First-principles data

N₆NbTa₅ [#174] by DFT (PBE) -> mean density of states in a window of roughly ±0.4 eV centred on E_F 0.124 states/eV per atom
LaH2F [P6/mmm], +2% uniaxial strain along [11-20] by HSE06@PBE -> calculated minimum direct band gap 3.146 eV
InN₄Sc₂Y [#10], [100]–[010] shear strain: +4.5% by DFT (PBEsol) (remark: without LO-TO splitting) -> ω_max(Γ) 615 1/cm
In4B2As3Sb3 [C2] by DFT (r2SCAN) (remark: doubtful: the gap is so narrow that the bands may be inverted) -> electron band mass 0.04 m₀
Cu2Al5 [P63/mmc] by EAM (force field) (remark: doubtful: it relaxed to a cell whose proportions differ from the given one's by over 8%) -> V/N 16 Å³/atom
Cu3GaN [Pm-3m] by DFT (PBEsol) -> cell parameter a 3.916 Å, mass density 7.587 g/cm3, average nearest-neighbor distance ⟨d_NN⟩ 2.120 Å
GeSSe [#9], uniaxially strained by -1% along [001] by DFT (PBE) -> longest Se bond length in the first coordination shell 2.397 Å, average transverse strain 0.303 %
ordered Na₀.₅Li₀.₅Ta₀.₅Nb₀.₅O₃ [#146], under uniaxial strain of +1% in the [11̄00] direction, other dimensions fixed by RPBE -> electron band mass 1.20 m₀
Al₃C₄Ti₂ [#194] by PET-MAD-S 1.6 (machine-learned potential) -> frequency of the lowest Γ-point optical mode (negative values denote imaginary frequencies) 67.99 1/cm
Hg6SSe5 [P3m1] by DFT (r2SCAN) -> formation energy from the elements -0.2 eV atom⁻¹
ordered Ge₀.₇₅Sn₀.₂₅ [#115] by DFT (r2SCAN) (remark: doubtful) -> mean density of states in a window of roughly ±0.2 eV centred on E_F 0.030 states/eV per atom
zinc blende germanium carbide [#216], +2% (001) biaxial strain by DFT (PBE) -> V/N 13 Å³/atom